[r2SCAN, harmonic] intermetallic Mn2Ir (space group Cmmm, No. 65): lowest optical phonon frequency ω_opt(Γ) in r2SCAN (< 0 if imaginary) = 119 1/cm, highest zone-centre mode frequency from r²SCAN, neglecting LO–TO splitting = 267 1/cm, lowest r2SCAN vibrational frequency among modes that double the unit cell (negative for an imaginary mode) = 70 1/cm, largest-magnitude imaginary frequency in the r2SCAN phonon spectrum (shown as negative, 0 if none) = 0 1/cm, highest r2SCAN phonon frequency = 291 1/cm, mean vibrational frequency from the r²SCAN functional = 182 1/cm
[r2SCAN, harmonic] intermetallic CaZn5 (space group P6/mmm, No. 191): lowest optical phonon frequency ω_opt(Γ) in r2SCAN (< 0 if imaginary) = 87 1/cm, highest zone-centre mode frequency from r²SCAN, neglecting LO–TO splitting = 235 1/cm, lowest r2SCAN vibrational frequency among modes that double the unit cell (negative for an imaginary mode) = 51 1/cm, largest-magnitude imaginary frequency in the r2SCAN phonon spectrum (shown as negative, 0 if none) = 0 1/cm, highest r2SCAN phonon frequency = 254 1/cm, mean vibrational frequency from the r²SCAN functional = 138 1/cm
[r2SCAN, harmonic] MgGeP2 (space group I-42d): lowest optical phonon frequency ω_opt(Γ) in r2SCAN (< 0 if imaginary) = 115 1/cm, highest zone-centre mode frequency from r²SCAN, neglecting LO–TO splitting = 389 1/cm, lowest r2SCAN vibrational frequency among modes that double the unit cell (negative for an imaginary mode) = 73 1/cm, largest-magnitude imaginary frequency in the r2SCAN phonon spectrum (shown as negative, 0 if none) = 0 1/cm, highest r2SCAN phonon frequency = 419 1/cm, mean vibrational frequency from the r²SCAN functional = 254 1/cm
[r2SCAN+rVV10, harmonic] AsTeSe (space group C2/m) (remark: relaxed again to a volume 9% larger than its try's): lowest optical phonon frequency ω_opt(Γ) in r2SCAN (< 0 if imaginary) = -45 1/cm, highest zone-centre mode frequency from r²SCAN, neglecting LO–TO splitting = 276 1/cm, lowest r2SCAN vibrational frequency among modes that double the unit cell (negative for an imaginary mode) = -53 1/cm, largest-magnitude imaginary frequency in the r2SCAN phonon spectrum (shown as negative, 0 if none) = -53 1/cm, highest r2SCAN phonon frequency = 281 1/cm
[r2SCAN+rVV10, harmonic] LaSI (space group Pbca): lowest optical phonon frequency ω_opt(Γ) in r2SCAN (< 0 if imaginary) = 27 1/cm, highest zone-centre mode frequency from r²SCAN, neglecting LO–TO splitting = 304 1/cm, lowest r2SCAN vibrational frequency among modes that double the unit cell (negative for an imaginary mode) = 15 1/cm, largest-magnitude imaginary frequency in the r2SCAN phonon spectrum (shown as negative, 0 if none) = 0 1/cm, highest r2SCAN phonon frequency = 321 1/cm, mean vibrational frequency from the r²SCAN functional = 134 1/cm
[r2SCAN, harmonic] titanium molybdenum nitride Ti5MoN6 (space group C2/m, No. 12): lowest optical phonon frequency ω_opt(Γ) in r2SCAN (< 0 if imaginary) = -86 1/cm, highest zone-centre mode frequency from r²SCAN, neglecting LO–TO splitting = 617 1/cm, lowest r2SCAN vibrational frequency among modes that double the unit cell (negative for an imaginary mode) = -90 1/cm, largest-magnitude imaginary frequency in the r2SCAN phonon spectrum (shown as negative, 0 if none) = -90 1/cm, highest r2SCAN phonon frequency = 620 1/cm
[harmonic phonons (r2SCAN, with PBEsol's Born charges)] Gd4Ga2O9 (space group P21/c): lowest optical phonon frequency ω_opt(Γ) in r2SCAN (< 0 if imaginary) = 59 1/cm, highest zone-centre mode frequency from r²SCAN, neglecting LO–TO splitting = 794 1/cm, lowest r2SCAN vibrational frequency among modes that double the unit cell (negative for an imaginary mode) = 41 1/cm, largest-magnitude imaginary frequency in the r2SCAN phonon spectrum (shown as negative, 0 if none) = 0 1/cm, highest r2SCAN phonon frequency = 799 1/cm, mean vibrational frequency from the r²SCAN functional = 318 1/cm
[harmonic phonons (r2SCAN, with PBEsol+U's Born charges)] lithium lanthanum iron oxide LiLa2FeO6 (space group R-3, No. 148): lowest optical phonon frequency ω_opt(Γ) in r2SCAN (< 0 if imaginary) = 55 1/cm, highest zone-centre mode frequency from r²SCAN, neglecting LO–TO splitting = 701 1/cm, lowest r2SCAN vibrational frequency among modes that double the unit cell (negative for an imaginary mode) = 52 1/cm, largest-magnitude imaginary frequency in the r2SCAN phonon spectrum (shown as negative, 0 if none) = 0 1/cm, highest r2SCAN phonon frequency = 704 1/cm, mean vibrational frequency from the r²SCAN functional = 336 1/cm